We ran r2SCAN on Au4MoO4 (gold molybdenum oxide) (space group I4/mmm) and found that its formation energy is -0.7 eV per atom. We ran r2SCAN on MnFeSi5 (manganese iron silicide) (space group P4/nmm) and found that its formation energy is -0.1 eV per atom. We ran PBEsol on Ti15MnC13 (space group R3m) and found that its formation energy is -0.8 eV per atom. When AuAlSi2 (gold aluminum silicide) (space group Cmc2_1) is calculated with r2SCAN, the formation energy is -0.2 eV per atom. When YSi5 (yttrium silicide) (space group P3) is calculated with r2SCAN, the formation energy is -0.2 eV per atom. When Cu2Mo2S5 (copper molybdenum sulfide) (space group C2/m) is calculated with r2SCAN+rVV10, the formation energy is -0.4 eV per atom. We ran r2SCAN on Sr2ZnO2(SeO4) (space group Pnma) and found that its formation energy is -1.8 eV per atom. We ran r2SCAN+U on MnZrO3 (manganese zirconium oxide) (space group P6_3cm) and found that its formation energy is -3.1 eV per atom. We ran r2SCAN+rVV10 on Cu2HgO4 (copper mercury oxide) (space group P-1) (NM calculation) and found that its formation energy is -0.5 eV per atom. We ran r2SCAN+rVV10 on LaY3O6 (space group P1) (no spin) and found that its formation energy is -3.7 eV per atom. When MgCr(O2)(PO4) (space group C2/m) is calculated with r2SCAN+U, the formation energy is -2.3 eV per atom. We ran r2SCAN+rVV10 on MgGa2TiO6 (magnesium gallium titanium oxide) (space group P-1) and found that its formation energy is -2.7 eV per atom. We ran r2SCAN+rVV10 on TiSnWO7 (titanium tin tungsten oxide) (space group Cm) and found that its formation energy is -2.4 eV per atom. When Y2O2(O2) (space group P2_1/c) is calculated with r2SCANh, the formation energy is -3.2 eV per atom. When FeAuSe2 (iron gold selenide) (space group Ibam) is calculated with r2SCAN+rVV10, the formation energy is -0.2 eV per atom. When Th5Ir2H8O6 (space group I4/mmm) is calculated with r2SCAN+rVV10, the formation energy is -2.1 eV per atom.